Computed values

bare Cu(100), ordered monolayer of the carboxylic acid C8H8O2 (R-COOH → RCOO* + ½ H2, R = benzyl) by BEEF-vdW on rev-vdW-DF2 geometries (remark: not checked against measurements; a small difference, which magnifies errors) => reaction energy per added molecule (on going from 3.94 to 4.51 per nm², negative if favourable) -0.7 eV, reaction energy per added molecule (on going from 4.51 to 5.26 per nm², negative if favourable) 1.4 eV
bare tetragonal SrTiO3(001), SrO-ended, ordered monolayer of the phosphonic acid C12H27O3P (R-PO(OH)2 → RPO3H* + H*, R = dodecyl, H* on a surface anion) by r2SCAN+rVV10 on rev-vdW-DF2 geometries (remark: not checked against measurements; a small difference, which magnifies errors; at one density or more, protons moved, so the layer isn't quite the equation's product; at one density or more, includes a rearrangement of the surface) => reaction energy per added molecule (on going from 2.20 to 3.30 per nm², negative if favourable) -3.9 eV, reaction energy per added molecule (on going from 3.30 to 4.95 per nm², negative if favourable) -3.3 eV
bare α-Al2O3(0001), ordered monolayer of the carboxylic acid C7H5F9O2 (R-COOH → RCOO* + H*, R = 1H,1H,2H,2H-perfluorohexyl, H* on a surface anion) by BEEF-vdW on rev-vdW-DF2 geometries (remark: not checked against measurements; a small difference, which magnifies errors; at one density or more, includes a rearrangement of the surface) => reaction energy per added molecule (on going from 2.56 to 3.41 per nm², negative if favourable) -2.9 eV
clean Re(0001) single-crystal surface, ordered monolayer of the amine C4H11N (R-NH2 → RNH2*, R = butyl) by r2SCAN+rVV10 on rev-vdW-DF2 geometries (remark: not checked against measurements; a small difference, which magnifies errors) => reaction energy per added molecule (on going from 3.81 to 4.36 per nm², negative if favourable) -0.4 eV, reaction energy per added molecule (on going from 4.36 to 5.08 per nm², negative if favourable) -1.0 eV
adsorbate-free AlN(10-10), ordered monolayer of the thiol C4H10S (R-SH → RS* + H*, R = butyl, H* on a surface anion) by r2SCAN+rVV10 on rev-vdW-DF2 geometries (remark: not checked against measurements; a small difference, which magnifies errors) => reaction energy per added molecule (on going from 2.59 to 3.24 per nm², negative if favourable) -3.6 eV, reaction energy per added molecule (on going from 3.24 to 4.32 per nm², negative if favourable) -3.1 eV
bare Rh(111), ordered monolayer of the phosphonic acid C11H25O4P (R-PO(OH)2 → RPO3H* + ½ H2, R = 11-hydroxyundecyl) by BEEF-vdW on rev-vdW-DF2 geometries (remark: not checked against measurements; a small difference, which magnifies errors) => reaction energy per added molecule (on going from 3.22 to 4.02 per nm², negative if favourable) -1.2 eV, reaction energy per added molecule (on going from 4.02 to 4.60 per nm², negative if favourable) -2.0 eV
bare rutile SnO2(110), ordered monolayer of the sulfonic acid C12H26O3S (R-SO3H → RSO3* + H*, R = dodecyl, H* on a surface anion) by BEEF-vdW on rev-vdW-DF2 geometries (remark: not checked against measurements; sensitive to the slab's thickness; a small difference, which magnifies errors) => reaction energy per added molecule (on going from 2.33 to 3.11 per nm², negative if favourable) -2.1 eV